{"formula": "orthorhombic YLuCu2C2 (yttrium lutetium copper carbide)", "sg": "#69", "xc": "DFT (r2SCAN)", "ΔE_mix vs. P42/mmc YCuC and P42/mmc LuCuC [meV per atom]": 3.505}
{"formula": "Ba6O5F", "sg": "C2/m", "case": "N substituting for O (site 3 of 3), 1 in 15", "xc": "DFT (r2SCAN)", "N(E) within ~0.4 eV of E_F [states/eV per atom]": 0.153}
{"formula": "rhombohedral ordered GaSe0.5S0.5", "sg": "#160", "case": "neutral gallium-on-sulfur antisite defect, 28-atom cell", "xc": "DFT (LDA)", "calculated width of the largest electronic gap close to E_F [eV]": 0.837, "calculated energy of the lowest unoccupied state relative to the highest occupied state [eV]": 0.000}
{"formula": "CdK2GeSe4", "case": "thin film exposing the (100) face, about 8 Å thick (on the ordered crystal's own axes)", "xc": "HISS+SOC", "calculated minimum vertical band gap [eV]": 2.852}
{"formula": "orthorhombic intermetallic Fe4PdNi5", "sg": "#47", "xc": "DFT (PBEsol)", "remark": "without LO-TO splitting", "highest-frequency Γ mode without LO–TO splitting [1/cm]": 294}
{"formula": "rhombohedral intermetallic Pt3Pd5", "sg": "#166", "case": "palladium-site nickel (site 3 of 3), 1 in 20", "xc": "DFT (r2SCAN)", "maximum atom-resolved spin moment [μ_B]": 1.279}
{"formula": "tetragonal intermetallic FePt3", "sg": "#139", "case": "neutral iron-on-platinum antisite defect (site 1 of 2), 32-atom cell", "xc": "BEEF-vdW", "N(E) within ~0.4 eV of E_F [states/eV per atom]": 0.977, "DOS spin polarization near E_F [%]": -24.21, "total magnetization of the cell [μ_B]": 34.97, "maximum atom-resolved spin moment [μ_B]": 3.190}
{"formula": "orthorhombic Ni11AsSi4", "sg": "#38", "case": "close pair", "xc": "DFT (r2SCAN)", "minimum distance between the two arsenic atoms [Å]": 2.946}